Simulation summary

- monoclinic ScCo₂CsCl₈ (C2/m, monoclinic): r²SCAN+U+rVV10 largest spin moment within a sphere 2.57 μB